Simulation summary

- K3TeBr2 in P-62m: GGA-PBE ΔEf -1.41 eV/atom
- Th3CdN in Pm-3m: r2SCAN meta-GGA ΔEf -0.71 eV/atom
- NiCoMn₂O₆ in R3: r2SCAN+U ΔEf -1.67 eV/atom
- ScHfSe₄ in P2/m: r2SCAN+rVV10 ΔEf -1.49 eV/atom
- NdTcB₂O₈ in P1̄: r2SCAN+rVV10 ΔEf -2.46 eV/atom
- CuAuS in Fddd: r2SCAN meta-GGA ΔEf -0.06 eV/atom
- GdAuS₂ in C2/m: r2SCAN meta-GGA ΔEf -1.46 eV/atom
- Ba₂Ru₃Zn₁₄ in R3̄m: r2SCAN meta-GGA ΔEf -0.17 eV/atom
- Th₂PN₂ in C2/m: r2SCAN meta-GGA ΔEf -1.74 eV/atom
- LaCoNi₄H₆ in P3m1: r2SCAN meta-GGA ΔEf -0.23 eV/atom
- NaCrF₄ in P2₁/c: r2SCAN meta-GGA ΔEf -3.10 eV/atom
- PbSbO₂I in Cmcm: HSE06 hybrid DFT ΔEf -1.09 eV/atom
- RbTaO₃ in Amm2: GGA-PBEsol ΔEf -2.66 eV/atom
- TiAlGe in I4₁/amd: r2SCAN meta-GGA ΔEf -0.34 eV/atom
- LaCuSb₂ in P4/nmm, spin-restricted: r2SCAN meta-GGA ΔEf -0.83 eV/atom
- KLu(CO₃)₂ in C2/c: r2SCAN+rVV10 ΔEf -2.34 eV/atom
- NbVMoO₈ in P1: r2SCAN meta-GGA ΔEf -2.44 eV/atom
- FeCl2F in Immm: r2SCAN+rVV10 ΔEf -1.64 eV/atom
- SiO(SO₄) in C2/c: HSE06 hybrid DFT ΔEf -1.80 eV/atom
- AuNbI₆ in P3̄1c: r2SCAN+rVV10 ΔEf -0.33 eV/atom
- Ca₃Zn₄Si₂ in C2, spin-restricted: r2SCAN meta-GGA ΔEf -0.40 eV/atom
- LiSr5Si2Bi in Pnma: r2SCAN meta-GGA ΔEf -0.60 eV/atom
- Mn3Cr2O8 in C2/m: r2SCAN meta-GGA ΔEf -2.13 eV/atom
- RbF in R3m: r2SCAN+rVV10 ΔEf -2.89 eV/atom [experiment: RbF (Fm-3m): formation enthalpy = -557.7 kJ/mol (298 K)]